Simulation summary

Compound, Space group, Method, Result
Sr₂ScRuO₆, P2₁/c, r²SCAN, "E(trial's own order) − E(lowest order found, collinear or not) 2.2 meV per magnetic atom; energy gain of noncollinear order at fixed geometry 0.0 meV per magnetic atom; energy gain of noncollinear order over the lowest collinear state 0.0 meV per magnetic atom; energy gain of noncoplanar order over the lowest coplanar or collinear state 0.0 meV per magnetic atom; stabilization energy of the lowest collinear or noncollinear state relative to the ferromagnet 63 meV per magnetic atom; net magnetization μ₀M with unconstrained spin directions 0.00 T"
MgMoO₃, Cmcm, r2SCAN+U, "E(trial's own order) − E(lowest order found, collinear or not) 0.0 meV per magnetic atom; energy gain of noncollinear order at fixed geometry 0.0 meV per magnetic atom; energy gain of noncollinear order over the lowest collinear state 0.0 meV per magnetic atom; energy gain of noncoplanar order over the lowest coplanar or collinear state 0.0 meV per magnetic atom; stabilization energy of the lowest collinear or noncollinear state relative to the ferromagnet 39 meV per magnetic atom; net magnetization μ₀M with unconstrained spin directions 0.00 T"
Ca₂Fe₆O₁₁, R3̄m, r²SCAN, "E(trial's own order) − E(lowest order found, collinear or not) 18.1 meV per magnetic atom; energy gain of noncollinear order at fixed geometry 21.9 meV per magnetic atom; angle between the nearest non-collinear spins 120 °; energy gain of noncollinear order over the lowest collinear state 17.7 meV per magnetic atom; energy gain of noncoplanar order over the lowest coplanar or collinear state 0.0 meV per magnetic atom; stabilization energy of the lowest collinear or noncollinear state relative to the ferromagnet 433 meV per magnetic atom"
Mo₃TcO₁₁, Cm, r2SCAN+U, "E(trial's own order) − E(lowest order found, collinear or not) 0.0 meV per magnetic atom; energy gain of noncollinear order at fixed geometry 0.0 meV per magnetic atom; energy gain of noncollinear order over the lowest collinear state 0.0 meV per magnetic atom; energy gain of noncoplanar order over the lowest coplanar or collinear state 0.0 meV per magnetic atom; stabilization energy of the lowest collinear or noncollinear state relative to the ferromagnet 169 meV per magnetic atom; net magnetization μ₀M with unconstrained spin directions 0.00 T"
ZnMnO₂, I4̄2m, r2SCAN+U, "E(trial's own order) − E(lowest order found, collinear or not) 10.4 meV per magnetic atom; energy gain of noncollinear order at fixed geometry 11.0 meV per magnetic atom; angle between the nearest non-collinear spins 125 °; energy gain of noncollinear order over the lowest collinear state 10.4 meV per magnetic atom; energy gain of noncoplanar order over the lowest coplanar or collinear state 0.0 meV per magnetic atom; stabilization energy of the lowest collinear or noncollinear state relative to the ferromagnet 108 meV per magnetic atom"
K3OsNb2O9, Cmcm, r²SCAN, "E(trial's own order) − E(lowest order found, collinear or not) 22.7 meV per magnetic atom; energy gain of noncollinear order at fixed geometry 22.4 meV per magnetic atom; angle between the nearest non-collinear spins 120 °; energy gain of noncollinear order over the lowest collinear state 22.7 meV per magnetic atom; energy gain of noncoplanar order over the lowest coplanar or collinear state 0.0 meV per magnetic atom; stabilization energy of the lowest collinear or noncollinear state relative to the ferromagnet 205 meV per magnetic atom"
Mn3AlO6, Ia-3, r2SCAN+U, "E(trial's own order) − E(lowest order found, collinear or not) 5.2 meV per magnetic atom; energy gain of noncollinear order at fixed geometry 5.4 meV per magnetic atom; angle between the nearest non-collinear spins 60 °; energy gain of noncollinear order over the lowest collinear state 5.2 meV per magnetic atom; energy gain of noncoplanar order over the lowest coplanar or collinear state 0.0 meV per magnetic atom; stabilization energy of the lowest collinear or noncollinear state relative to the ferromagnet 22 meV per magnetic atom"
Li2MoTcO6, R3, r2SCAN+U, "E(trial's own order) − E(lowest order found, collinear or not) 0.0 meV per magnetic atom; energy gain of noncollinear order at fixed geometry 0.0 meV per magnetic atom; energy gain of noncollinear order over the lowest collinear state 0.0 meV per magnetic atom; energy gain of noncoplanar order over the lowest coplanar or collinear state 0.0 meV per magnetic atom; stabilization energy of the lowest collinear or noncollinear state relative to the ferromagnet 75 meV per magnetic atom; net magnetization μ₀M with unconstrained spin directions 0.00 T"
Mg₃MnFe₄Mo₄O₁₆, C2/m, r2SCAN+U, "E(trial's own order) − E(lowest order found, collinear or not) 14.0 meV per magnetic atom; energy gain of noncollinear order at fixed geometry 19.0 meV per magnetic atom; angle between the nearest non-collinear spins 131 °; energy gain of noncollinear order over the lowest collinear state 14.0 meV per magnetic atom; energy gain of noncoplanar order over the lowest coplanar or collinear state 0.0 meV per magnetic atom; stabilization energy of the lowest collinear or noncollinear state relative to the ferromagnet 264 meV per magnetic atom"
Y₂CuO₄, Cmce, r2SCAN+U, "E(trial's own order) − E(lowest order found, collinear or not) 0.0 meV per magnetic atom; energy gain of noncollinear order at fixed geometry 0.0 meV per magnetic atom; energy gain of noncollinear order over the lowest collinear state 0.0 meV per magnetic atom; energy gain of noncoplanar order over the lowest coplanar or collinear state 0.0 meV per magnetic atom; stabilization energy of the lowest collinear or noncollinear state relative to the ferromagnet 157 meV per magnetic atom; net magnetization μ₀M with unconstrained spin directions 0.00 T"
La₂Co₃O₇, P2₁, r²SCAN, "E(trial's own order) − E(lowest order found, collinear or not) 0.0 meV per magnetic atom; energy gain of noncollinear order at fixed geometry 0.0 meV per magnetic atom; energy gain of noncollinear order over the lowest collinear state 0.0 meV per magnetic atom; energy gain of noncoplanar order over the lowest coplanar or collinear state 0.0 meV per magnetic atom; net magnetization μ₀M with unconstrained spin directions 0.00 T; net magnetic moment per magnetic atom with unconstrained spin directions 0.00 μB"
Mn₃TiO₆, P31m, r2SCAN+U, "E(trial's own order) − E(lowest order found, collinear or not) 4.6 meV per magnetic atom; energy gain of noncollinear order at fixed geometry 5.0 meV per magnetic atom; angle between the nearest non-collinear spins 149 °; energy gain of noncollinear order over the lowest collinear state 4.6 meV per magnetic atom; energy gain of noncoplanar order over the lowest coplanar or collinear state 0.0 meV per magnetic atom; stabilization energy of the lowest collinear or noncollinear state relative to the ferromagnet 43 meV per magnetic atom"
Bi2Tc2O7, Fd-3m, r2SCAN+rVV10, "E(trial's own order) − E(lowest order found, collinear or not) 0.0 meV per magnetic atom; energy gain of noncollinear order at fixed geometry 0.0 meV per magnetic atom; energy gain of noncollinear order over the lowest collinear state 0.0 meV per magnetic atom; energy gain of noncoplanar order over the lowest coplanar or collinear state 0.0 meV per magnetic atom; stabilization energy of the lowest collinear or noncollinear state relative to the ferromagnet 142 meV per magnetic atom; net magnetization μ₀M with unconstrained spin directions 0.00 T"
FeSc₂AlO₆, P6̄m2, r2SCAN+U, "E(trial's own order) − E(lowest order found, collinear or not) 16.5 meV per magnetic atom; energy gain of noncollinear order at fixed geometry 21.6 meV per magnetic atom; angle between the nearest non-collinear spins 120 °; energy gain of noncollinear order over the lowest collinear state 16.5 meV per magnetic atom; energy gain of noncoplanar order over the lowest coplanar or collinear state 0.0 meV per magnetic atom; stabilization energy of the lowest collinear or noncollinear state relative to the ferromagnet 256 meV per magnetic atom"
Ca₂MnV₃O₆, C2/m, r²SCAN, "E(trial's own order) − E(lowest order found, collinear or not) 10.9 meV per magnetic atom; energy gain of noncollinear order at fixed geometry 9.6 meV per magnetic atom; angle between the nearest non-collinear spins 91 °; energy gain of noncollinear order over the lowest collinear state 3.0 meV per magnetic atom; energy gain of noncoplanar order over the lowest coplanar or collinear state 2.6 meV per magnetic atom; stabilization energy of the lowest collinear or noncollinear state relative to the ferromagnet 208 meV per magnetic atom"
FeOBr, Pca21, r2SCAN+U+rVV10, "E(trial's own order) − E(lowest order found, collinear or not) 8.7 meV per magnetic atom; energy gain of noncollinear order at fixed geometry 6.3 meV per magnetic atom; angle between the nearest non-collinear spins 100 °; energy gain of noncollinear order over the lowest collinear state 8.7 meV per magnetic atom; energy gain of noncoplanar order over the lowest coplanar or collinear state 0.0 meV per magnetic atom; stabilization energy of the lowest collinear or noncollinear state relative to the ferromagnet 206 meV per magnetic atom"
Ca₃FeO₅, P6₃/mmc, r²SCAN, "E(trial's own order) − E(lowest order found, collinear or not) 6.6 meV per magnetic atom; energy gain of noncollinear order at fixed geometry 8.6 meV per magnetic atom; angle between the nearest non-collinear spins 120 °; energy gain of noncollinear order over the lowest collinear state 6.6 meV per magnetic atom; energy gain of noncoplanar order over the lowest coplanar or collinear state 0.0 meV per magnetic atom; net magnetization μ₀M with unconstrained spin directions 0.00 T"
CaMnIrO₆, P3̄1c, r²SCAN, "E(trial's own order) − E(lowest order found, collinear or not) 0.0 meV per magnetic atom; energy gain of noncollinear order at fixed geometry 0.0 meV per magnetic atom; energy gain of noncollinear order over the lowest collinear state 0.0 meV per magnetic atom; energy gain of noncoplanar order over the lowest coplanar or collinear state 0.0 meV per magnetic atom; stabilization energy of the lowest collinear or noncollinear state relative to the ferromagnet 116 meV per magnetic atom; net magnetization μ₀M with unconstrained spin directions 0.00 T"
CuMoO₂, R3̄m, r2SCAN+U, "E(trial's own order) − E(lowest order found, collinear or not) 0.0 meV per magnetic atom; energy gain of noncollinear order at fixed geometry 1.4 meV per magnetic atom; energy gain of noncollinear order over the lowest collinear state 0.0 meV per magnetic atom; energy gain of noncoplanar order over the lowest coplanar or collinear state 0.0 meV per magnetic atom; stabilization energy of the lowest collinear or noncollinear state relative to the ferromagnet 38 meV per magnetic atom; net magnetization μ₀M with unconstrained spin directions 0.00 T"
Th₂Mo₂O₇, Fd3̄m, r2SCAN+U, "E(trial's own order) − E(lowest order found, collinear or not) 0.0 meV per magnetic atom; energy gain of noncollinear order at fixed geometry 0.0 meV per magnetic atom; energy gain of noncollinear order over the lowest collinear state 0.0 meV per magnetic atom; energy gain of noncoplanar order over the lowest coplanar or collinear state 0.0 meV per magnetic atom; stabilization energy of the lowest collinear or noncollinear state relative to the ferromagnet 19 meV per magnetic atom; net magnetization μ₀M with unconstrained spin directions 0.00 T"
Cu₃InO₆, Cmmm, r2SCAN+U, "E(trial's own order) − E(lowest order found, collinear or not) 0.0 meV per magnetic atom; energy gain of noncollinear order at fixed geometry 0.0 meV per magnetic atom; energy gain of noncollinear order over the lowest collinear state 0.0 meV per magnetic atom; energy gain of noncoplanar order over the lowest coplanar or collinear state 0.0 meV per magnetic atom; stabilization energy of the lowest collinear or noncollinear state relative to the ferromagnet 26 meV per magnetic atom; net magnetization μ₀M with unconstrained spin directions 0.00 T"
infinite-layer CaCuO₂, -, r2SCAN+U, "E(trial's own order) − E(lowest order found, collinear or not) 0.0 meV per magnetic atom; energy gain of noncollinear order at fixed geometry 0.0 meV per magnetic atom; energy gain of noncollinear order over the lowest collinear state 0.0 meV per magnetic atom; energy gain of noncoplanar order over the lowest coplanar or collinear state 0.0 meV per magnetic atom; stabilization energy of the lowest collinear or noncollinear state relative to the ferromagnet 147 meV per magnetic atom; net magnetization μ₀M with unconstrained spin directions 0.00 T"
Cu₃MnRh₄O₉, P6̄m2, r2SCAN+U, "E(trial's own order) − E(lowest order found, collinear or not) 31.0 meV per magnetic atom; energy gain of noncollinear order at fixed geometry 21.3 meV per magnetic atom; energy gain of noncollinear order over the lowest collinear state 20.3 meV per magnetic atom"
Mo₄TcO₁₄, P3m1, r2SCAN+U, "E(trial's own order) − E(lowest order found, collinear or not) 55.6 meV per magnetic atom; energy gain of noncollinear order at fixed geometry 6.3 meV per magnetic atom; angle between the nearest non-collinear spins 120 °; energy gain of noncollinear order over the lowest collinear state 4.2 meV per magnetic atom; energy gain of noncoplanar order over the lowest coplanar or collinear state 0.0 meV per magnetic atom; stabilization energy of the lowest collinear or noncollinear state relative to the ferromagnet 176 meV per magnetic atom"
FeMoO₃, P1̄, r2SCAN+U, "E(trial's own order) − E(lowest order found, collinear or not) 0.0 meV per magnetic atom; energy gain of noncollinear order at fixed geometry 0.0 meV per magnetic atom; energy gain of noncollinear order over the lowest collinear state 0.0 meV per magnetic atom; energy gain of noncoplanar order over the lowest coplanar or collinear state 0.0 meV per magnetic atom; stabilization energy of the lowest collinear or noncollinear state relative to the ferromagnet 72 meV per magnetic atom; net magnetization μ₀M with unconstrained spin directions 0.00 T"
MnHfN₂, P3m1, r²SCAN, "E(trial's own order) − E(lowest order found, collinear or not) 27.1 meV per magnetic atom; energy gain of noncollinear order at fixed geometry 38.4 meV per magnetic atom; angle between the nearest non-collinear spins 120 °; energy gain of noncollinear order over the lowest collinear state 27.1 meV per magnetic atom; energy gain of noncoplanar order over the lowest coplanar or collinear state 0.0 meV per magnetic atom; stabilization energy of the lowest collinear or noncollinear state relative to the ferromagnet 360 meV per magnetic atom"
Cs₅Fe₃O₆, P2₁2₁2₁, r2SCAN+U, "E(trial's own order) − E(lowest order found, collinear or not) 0.0 meV per magnetic atom; energy gain of noncollinear order at fixed geometry 0.0 meV per magnetic atom; energy gain of noncollinear order over the lowest collinear state 0.0 meV per magnetic atom; energy gain of noncoplanar order over the lowest coplanar or collinear state 0.0 meV per magnetic atom; stabilization energy of the lowest collinear or noncollinear state relative to the ferromagnet 183 meV per magnetic atom; net magnetization μ₀M with unconstrained spin directions 0.11 T"
MnFeF6, P-3, r2SCAN+U, "E(trial's own order) − E(lowest order found, collinear or not) 1.7 meV per magnetic atom; energy gain of noncollinear order at fixed geometry 2.3 meV per magnetic atom; angle between the nearest non-collinear spins 119 °; energy gain of noncollinear order over the lowest collinear state 1.7 meV per magnetic atom; energy gain of noncoplanar order over the lowest coplanar or collinear state 0.0 meV per magnetic atom; stabilization energy of the lowest collinear or noncollinear state relative to the ferromagnet 39 meV per magnetic atom"
Fe₃GaRh₂O₉, R3̄c, r2SCAN+U, "E(trial's own order) − E(lowest order found, collinear or not) 20.8 meV per magnetic atom; energy gain of noncollinear order at fixed geometry 23.8 meV per magnetic atom; angle between the nearest non-collinear spins 120 °; energy gain of noncollinear order over the lowest collinear state 20.8 meV per magnetic atom; energy gain of noncoplanar order over the lowest coplanar or collinear state 0.0 meV per magnetic atom; stabilization energy of the lowest collinear or noncollinear state relative to the ferromagnet 295 meV per magnetic atom"
FeWO₄Cl, P4/nmm, r2SCAN+U+rVV10, "E(trial's own order) − E(lowest order found, collinear or not) 0.0 meV per magnetic atom; energy gain of noncollinear order at fixed geometry 0.0 meV per magnetic atom; energy gain of noncollinear order over the lowest collinear state 0.0 meV per magnetic atom; energy gain of noncoplanar order over the lowest coplanar or collinear state 0.0 meV per magnetic atom; stabilization energy of the lowest collinear or noncollinear state relative to the ferromagnet 32 meV per magnetic atom; net magnetization μ₀M with unconstrained spin directions 0.00 T"
TiV2O4, P-3m1, r2SCAN+U, "E(trial's own order) − E(lowest order found, collinear or not) 2.9 meV per magnetic atom; energy gain of noncollinear order at fixed geometry 14.5 meV per magnetic atom; energy gain of noncollinear order over the lowest collinear state 2.9 meV per magnetic atom; energy gain of noncoplanar order over the lowest coplanar or collinear state 0.0 meV per magnetic atom; stabilization energy of the lowest collinear or noncollinear state relative to the ferromagnet 101 meV per magnetic atom"
MnPdF₄, R3̄, r2SCAN+U, "E(trial's own order) − E(lowest order found, collinear or not) 0.7 meV per magnetic atom; energy gain of noncollinear order at fixed geometry 0.5 meV per magnetic atom; energy gain of noncollinear order over the lowest collinear state 0.0 meV per magnetic atom; energy gain of noncoplanar order over the lowest coplanar or collinear state 0.0 meV per magnetic atom; stabilization energy of the lowest collinear or noncollinear state relative to the ferromagnet 57 meV per magnetic atom; net magnetization μ₀M with unconstrained spin directions 0.37 T"